Si–N bond cleavage in Si(CH3)(OH)2-NHSiH3 (a cluster model of SiCN) by H3PO4 in aqueous solution, 3 extra explicit H2O, [etchant] = 1 M, associative pathway / ωB97M-V/C-PCM//B3LYP-D4 (remark: this method missed its lab check; the change with temperature is unreliable; ωB97M-V's Si-N barriers are far below those from measured etch rates) / log10 of the Eyring rate per bond in s⁻¹ (80 °C, 1 mol/L of etchant) 4.8 / log10 of the Eyring rate per bond in s⁻¹ (160 °C, 1 mol/L of etchant) 4.2
aqueous-phase oxidation of Si(OH)3-SiH3 (a model cluster for silicon) by HO2⁻ at the Si-Si bond, 1 M etchant, +3 explicit H2O, multi-step oxidation / ωB97M-V/C-PCM//B3LYP-D4 (remark: this method missed its lab check; the change with temperature is unreliable) / log10 of the Eyring rate per bond in s⁻¹ (80 °C, 1 mol/L of etchant) 8.8
cleavage of the Ge–Si bond by aqueous OH⁻ in the Ge(SiH3)2F-SiH3 cluster model of SiGe, 3 extra explicit H2O, [etchant] = 1 M, associative pathway / PBE0-D3(BJ)/SMD//B3LYP-D4 (remark: this method missed its lab check; the change with temperature is unreliable; ωB97M-V's barriers for Ge and SiGe are far above those from measured etch rates) / log10 of the Eyring rate per bond in s⁻¹ (80 °C, 1 mol/L of etchant) -4.9
the aqueous cleavage of the Si-Si bond of SiF-Si under the dimer of a nine-atom cage cut from Si(100) and capped with H (a cluster model of silicon) by HF2⁻, 3 further explicit waters, etchant at 1 mol/L, associative path / ωB97M-V/C-PCM//B3LYP-D4 (remark: this method missed its lab check; the change with temperature is unreliable; rough, as its top isn't a saddle; B3LYP-D4 and ωB97M-V disagree, so the saddle may be misplaced) / log10 of the Eyring rate per bond in s⁻¹ (80 °C, 1 mol/L of etchant) 1.6
the aqueous oxidation of the Si-Si bond of SiH2(OH)-SiH2OH (a cluster model of silicon) by H2O2, 3 further explicit waters, etchant at 1 mol/L, multistep oxidation / PBE0-D3(BJ)/SMD//B3LYP-D4 (remark: this method missed its lab check; the change with temperature is unreliable) / log10 of the Eyring rate per bond in s⁻¹ (80 °C, 1 mol/L of etchant) 0.1
the aqueous oxidation of the Si-Si bond of SiH(OSiH3)2-SiH3 (a cluster model of silicon's native oxide) by H2O2, 3 further explicit waters, etchant at 1 mol/L, multistep oxidation / r²SCAN-D4/SMD//B3LYP-D4 (remark: this method missed its lab check; the change with temperature is unreliable) / log10 of the Eyring rate per bond in s⁻¹ (80 °C, 1 mol/L of etchant) 2.9
the aqueous cleavage of the Si-H bond of Si(OH)3-H by HF2⁻, 3 further explicit waters, etchant at 1 mol/L, associative path / PBE0-D3(BJ)/SMD//B3LYP-D4 (remark: this method missed its lab check; the change with temperature is unreliable) / log10 of the Eyring rate per bond in s⁻¹ (80 °C, 1 mol/L of etchant) 3.3
the aqueous cleavage of the Si-O bond of Si(CH3)(OH)2-OSiH3 (a cluster model of a low-k organosilicate) by HF with HCl, 3 further explicit waters, etchant at 1 mol/L, its parts already together, associative path / ωB97M-V/C-PCM//B3LYP-D4 (remark: this method missed its lab check; the change with temperature is unreliable) / log10 of the Eyring rate per bond in s⁻¹ (80 °C, 1 mol/L of preassociated etchant) 2.5
Ga-N hydrolysis step in acidic wet etching of GaN (modeled by the Ga(OH)2(H2O)-NH2 cluster) with aqueous H3O⁺, with 3 extra water molecules treated explicitly, 1 mol L⁻¹ etchant, via hydrolysis / r²SCAN-D4/SMD//B3LYP-D4 (remark: this method missed its lab check; the change with temperature is unreliable; the metal has fewer neighbors than in many solids, so may react far more easily than its film; the metal may hold too few waters; ωB97M-V's barriers on metals are below measured ones) / log10 of the Eyring rate per bond in s⁻¹ (80 °C, 1 mol/L of etchant) 6.1 / log10 of the Eyring rate per bond in s⁻¹ (160 °C, 1 mol/L of etchant) 5.5
the aqueous oxidation of the Si-C bond of SiF3-CH3 (a cluster model of a low-k organosilicate) by H2O2 with F⁻, 3 further explicit waters, etchant at 1 mol/L, its parts already together, multistep oxidation / PBE0-D3(BJ)/SMD//B3LYP-D4 (remark: this method missed its lab check; the change with temperature is unreliable) / log10 of the Eyring rate per bond in s⁻¹ (80 °C, 1 mol/L of preassociated etchant) -6.7
NH4⁺-assisted cleavage by F⁻ of the Si–O bond in a SiF3-OSiH3 cluster representing SiO2 in water, associative route in 1 M pre-associated etchant with 3 extra explicit solvent waters / PBE0-D3(BJ)/SMD//B3LYP-D4 (remark: this method missed its lab check; the change with temperature is unreliable) / log10 of the Eyring rate per bond in s⁻¹ (80 °C, 1 mol/L of preassociated etchant) 6.4
aqueous cleavage of the Si-O bond of SiH-O at a corner of the cage Si4O6, whose other corners bear H (a cluster model of hydrogen silsesquioxane) by water, in neat water with 3 additional explicit waters, associative route / ωB97M-V/C-PCM//B3LYP-D4 (remark: this method missed its lab check; the change with temperature is unreliable) / log10 of the Eyring rate per bond in s⁻¹ (80 °C, in pure water) 1.8 / log10 of the Eyring rate per bond in s⁻¹ (160 °C, in pure water) 2.3
the aqueous cleavage of the Si-Si bond of SiH(SiH3)2-SiH3 (a cluster model of silicon) by water (helped by ethylenediamine), 3 further explicit waters, etchant at 1 mol/L, associative path / PBE0-D3(BJ)/SMD//B3LYP-D4 (remark: this method missed its lab check; the change with temperature is unreliable) / log10 of the Eyring rate per bond in s⁻¹ (80 °C, 1 mol/L of etchant) 0.7
aqueous oxidation of the Si-Si bond of SiH2-SiH2 in the ring SiH2(SiH2)3 (a cluster model of amorphous silicon) by H2O2, one-step oxidation, [etchant] = 1 M, 3 extra explicit H2O / LC-ωPBE-D3(BJ)/SMD//B3LYP-D4 (remark: this method missed its lab check; the change with temperature is unreliable) / log10 of the Eyring rate per bond in s⁻¹ (80 °C, 1 mol/L of etchant) -8.9
cleavage of the Hf–O bond by aqueous OH⁻ in the Hf(OH)3-OHf(OH)3 cluster model of HfO2, 1 further explicit water, etchant at 1 mol/L, hydrolysis / LC-ωPBE-D3(BJ)/SMD//B3LYP-D4 (remark: this method missed its lab check; the change with temperature is unreliable; the metal has fewer neighbors than in many solids, so may react far more easily than its film; the metal may hold too few waters; with so few waters the separated reactants lie too high, so the etchant seems too reactive; ωB97M-V's barriers on metals are below measured ones; forms with a further bridge, which can be much lower, were left out) / log10 of the Eyring rate per bond in s⁻¹ (80 °C, 1 mol/L of etchant) 4.1
aqueous cleavage of the Si-O bond of SiF2-O in the ring SiF2O(SiH2O)3 (a cluster model of SiO2) by HF, 3 extra explicit H2O, [etchant] = 1 M, associative pathway / ωB97M-V/C-PCM//B3LYP-D4 (remark: this method missed its lab check; the change with temperature is unreliable) / log10 of the Eyring rate per bond in s⁻¹ (80 °C, 1 mol/L of etchant) 2.6